{"formula": "Ag4In3Sn2", "sg": "No. 12", "xc": "r2SCAN", "real part of the dielectric constant at a wavelength of 633 nm": -21, "imaginary dielectric function ε2(633 nm)": 19}
{"formula": "NpTaO4", "sg": "No. 13", "xc": "r2SCAN", "net magnetic moment μ [μ_B/atom]": 0.0}
{"formula": "SrNi2Si2", "sg": "Fddd", "xc": "r2SCAN", "shortest Ni–Si bond length [Å]": 2.27, "shortest Sr–Ni bond length [Å]": 3.21}
{"formula": "SrCuZnGe2", "sg": "No. 119", "xc": "r2SCAN", "DOS at the Fermi level [per eV per atom]": 0.22}
{"formula": "LaY3Se4", "sg": "No. 221", "xc": "r²SCAN+rVV10", "mean atomic volume [Å^3/atom]": 25}
{"formula": "PrV2Al20", "sg": "No. 227", "xc": "r2SCAN", "optical absorption per unit volume of a small spherical particle in water between 400 and 700 nm [μm²/μm³]": 11, "optical absorption per unit volume of a small spherical particle in water between 700 and 1350 nm [μm²/μm³]": 2.4}
{"formula": "SrTiF6", "sg": "Fm-3m", "xc": "r2SCAN", "E_hull [meV/atom]": 14, "cohesive energy [eV per atom]": 5.38, "density [g/cm^3]": 2.63}
{"formula": "ScGeSbO6", "sg": "No. 102", "xc": "HSE06", "calculated band gap [eV]": 3.8}
{"formula": "ZnPt2RhO6", "sg": "No. 65", "xc": "r2SCAN", "imaginary part of the dielectric constant due to interband transitions at 3 eV": 8.7, "imaginary part of the dielectric constant due to interband transitions at 5 eV": 6.7}
{"formula": "Tl3TaSe3S", "sg": "No. 160", "xc": "r²SCAN+rVV10", "pressure coefficient of the band gap dE_g/dP [meV/GPa]": -131, "calculated dE_g/d ln V [eV]": 3.45, "calculated direct-gap volume deformation potential aV [eV]": 3.45, "hydrostatic bulk modulus [GPa]": 26.3}
{"formula": "BaSr2Bi2", "sg": "No. 164", "xc": "HSE06", "calculated band gap [eV]": 1.3}
{"formula": "CuIrS2", "sg": "No. 12", "xc": "r2SCAN", "single-crystal elastic constant C46 [GPa]": -2.6}
{"formula": "Nb3CSb", "sg": "No. 63", "xc": "r2SCAN", "occupation n_4d per Nb atom": 4.2, "normalized first moment of the occupied Nb 4d projected density of states about EF [eV]": -2.89, "occupation n_2p per C atom": 3.2, "normalized first moment of the occupied C 2p projected density of states about EF [eV]": -4.49, "occupation n_5s per Sb atom": 1.4, "normalized first moment of the occupied Sb 5s projected density of states about EF [eV]": -10.80}
{"formula": "SmCH", "sg": "No. 12", "xc": "r2SCAN", "imaginary part of the dielectric constant due to interband transitions at 3 eV": 4.1, "imaginary part of the dielectric constant due to interband transitions at 5 eV": 2.6}
{"formula": "Au5SnSi", "sg": "No. 123", "xc": "r2SCAN", "ρλ product along the least favorable axis [×10⁻¹⁶ Ω m²]": 16.4}
{"formula": "LaCo3Si2", "sg": "No. 74", "xc": "r2SCAN", "occupation n_3p per Si atom": 2.9, "normalized first moment of the occupied Si 3p projected density of states about EF [eV]": -3.96}
{"formula": "BaCu2V2O8", "sg": "No. 122", "xc": "r2SCAN", "shortest V–O bond length [Å]": 1.67, "shortest Cu–O bond length [Å]": 1.92, "shortest Ba–O bond length [Å]": 2.75}
{"formula": "Zr2TaAg", "sg": "No. 47", "xc": "r2SCAN", "optical absorption per unit volume of a small spherical particle in water between 400 and 700 nm [μm²/μm³]": 16, "optical absorption per unit volume of a small spherical particle in water between 700 and 1350 nm [μm²/μm³]": 4.4}
{"formula": "Rb2CrU2Se6", "sg": "C2/m", "xc": "r²SCAN+rVV10", "shortest Cr–Se bond length [Å]": 2.64, "shortest U–Se bond length [Å]": 2.86, "shortest Rb–Se bond length [Å]": 3.40}
{"formula": "BaHI3O9", "sg": "No. 14", "xc": "r2SCAN", "absolute value of eQV_zz/h at the hydrogen nucleus [MHz]": 0.256, "highest zero-field quadrupole resonance frequency of the H nuclei [MHz]": 0.196}
{"formula": "NiIn2Te4", "sg": "P1", "xc": "HSE06", "calculated lowest direct bandgap [eV]": 1.25}
{"formula": "CaSc2ZrO6", "sg": "No. 146", "xc": "HSE06", "calculated band gap [eV]": 6.1}
{"formula": "YZn6Ga2", "sg": "No. 123", "xc": "r2SCAN", "occupation n_4d per Y atom": 2.3, "normalized first moment of the occupied Y 4d projected density of states about EF [eV]": -2.61, "occupation n_3d per Zn atom": 10, "normalized first moment of the occupied Zn 3d projected density of states about EF [eV]": -7.98, "occupation n_4s per Ga atom": 1.3, "normalized first moment of the occupied Ga 4s projected density of states about EF [eV]": -7.29}
{"formula": "C22H30FeO4", "sg": "No. 2", "xc": "r²SCAN+rVV10", "pressure coefficient of the band gap dE_g/dP [meV/GPa]": 30.5, "calculated dE_g/d ln V [eV]": -0.34, "calculated direct-gap volume deformation potential aV [eV]": -0.34, "hydrostatic bulk modulus [GPa]": 11.1}